First-principles data

With WC, we obtain for NiAs-type AlAs in P6_3/mmc a DOS within ~0.4 eV of EF of 0.231 states/eV per atom.

Calculations on a N-for-C substitution (N_{C}) (site 8 of 8) in rhombohedral HfTiC2 in R3m (with 12.5% nitrogen) with TPSS yield a DOS within ~0.4 eV of EF of 0.178 states/eV per atom.

Calculations on tetragonal Ti5Zn4Ga in P4/mmm with DFT-PBEsol yield a DOS within ~0.4 eV of EF of 0.937 states/eV per atom.

With rev-vdW-DF2, we obtain for a Br-for-Se substitution (Br_{Se}) (site 1 of 3) in trigonal Pt2SSe3 in P3m1 (with 8.33% bromine) a DOS within ~0.4 eV of EF of 0.329 states/eV per atom.

With DFT-PBEsol, we obtain for a Li-for-Co substitution (Li_{Co}) in PtCoO2 delafossite (1 out of 7) a DOS within ~0.4 eV of EF of 0.576 states/eV per atom.

Calculations on a Cu-for-Pd substitution (Cu_{Pd}) (site 4 of 5) in tetragonal Mg3Pd12Ga in P4/mmm (1 out of 24) with DFT-r2SCAN yield a DOS within ~0.4 eV of EF of 0.741 states/eV per atom.

Calculations on a neutral Co self-interstitial (Co_{i}) in tetragonal CoAl2 in P4/mmm (periodic cell with 24 atoms) with WC yield a DOS within ~0.4 eV of EF of 0.453 states/eV per atom.

With DFT-r2SCAN, we obtain for a S-for-N substitution (S_{N}) (next to 2 Cr) in orthorhombic U2CrN3 in Immm (with 6.67% sulfur) (remark: doubtful: the cells may be in different spin or electronic states, so their differences needn't come from the stated change) a DOS within ~0.4 eV of EF of 0.814 states/eV per atom, a degree of spin polarisation around EF of 49.63 %, a total magnetic moment per cell of 19.48 Bohr magnetons and a largest local spin magnetic moment μ_spin of 2.142 Bohr magnetons.

With DFT-PBEsol, we obtain for HfZr2MoC4 in R3m a DOS within ~0.4 eV of EF of 0.262 states/eV per atom.

Calculations on a neutral vacancy on the Pt sublattice (V_{Pt}) in orthorhombic Y4PtAu3 in Pmm2 (periodic cell with 32 atoms) with GAM yield a DOS within ~0.4 eV of EF of 0.822 states/eV per atom.

Calculations on a neutral Sc self-interstitial (Sc_{i}) in hexagonal Sc10Ga3Bi3 in P-62m (periodic cell with 32 atoms) with DFT-r2SCAN yield a DOS within ~0.4 eV of EF of 0.856 states/eV per atom.

Calculations on CrB-type NbB in Cmcm with MS-B86bl yield a DOS within ~0.4 eV of EF of 0.237 states/eV per atom.

With DFT-HSE06, we obtain for a Ni-for-Al substitution (Ni_{Al}) in rhombohedral BaCaCuAl in R3m (1 out of 7) a DOS within ~0.4 eV of EF of 0.715 states/eV per atom.

With HISS, we obtain for neutral Ta on the W site (Ta_{W}) in monoclinic TaW2MoSi8 in C2/m (periodic cell with 36 atoms) a DOS within ~0.4 eV of EF of 0.171 states/eV per atom.

Calculations on a neutral vacancy on the Sn sublattice (V_{Sn}) (4-fold site) in tetragonal Ba2ScPd4Sn3 in P-4m2 (periodic cell with 30 atoms) with DFT-PBEsol yield a DOS within ~0.4 eV of EF of 0.655 states/eV per atom.

With HSE12, we obtain for trigonal Mo2Ru3Co2 in P3m1 a DOS within ~0.4 eV of EF of 0.514 states/eV per atom, a degree of spin polarisation around EF of -1.17 % and a largest local spin magnetic moment μ_spin of 2.369 Bohr magnetons.

With HSE12s, we obtain for a neutral vacancy on the Ga sublattice (V_{Ga}) in hexagonal Hf4ZnGaN2 in P-6m2 (periodic cell with 32 atoms) a DOS within ~0.4 eV of EF of 0.355 states/eV per atom.

With DFT-r2SCAN, we obtain for MnIr2Ga4 in C2/m a DOS within ~0.4 eV of EF of 0.273 states/eV per atom, a degree of spin polarisation around EF of -22.25 % and a largest local spin magnetic moment μ_spin of 3.713 Bohr magnetons.

With r²SCAN+SOC, we obtain for a neutral vacancy on the vanadium sublattice (v_{V}) (next to 4 Ru and 4 V) in cubic V3Ru in Fm-3m (periodic cell with 32 atoms) a DOS within ~0.4 eV of EF of 0.822 states/eV per atom.

Calculations on orthorhombic Nb2MoVS8 in Imm2 with r²SCAN+D3(BJ)-ATM yield a DOS within ~0.4 eV of EF of 0.582 states/eV per atom.

With DFT-HSE06, we obtain for a Cs-for-Ba substitution (Cs_{Ba}) (site 1 of 3) in monoclinic Ba6Ga2O in P2_1/c (1 out of 24) a DOS within ~0.4 eV of EF of 0.767 states/eV per atom.

Calculations on trigonal La6IrTe2 in P31m with optPBE-vdW yield a DOS within ~0.4 eV of EF of 1.104 states/eV per atom.

With mBEEF, we obtain for a neutral Mg vacancy in MgZrPd in P31m (27-atom cell) a DOS within ~0.4 eV of EF of 0.749 states/eV per atom.

With OFR2, we obtain for a Sn-for-Al substitution (Sn_{Al}) (8-fold site) in tetragonal Y3ScAl4 in P4/mmm (1 out of 16) a DOS within ~0.4 eV of EF of 0.554 states/eV per atom.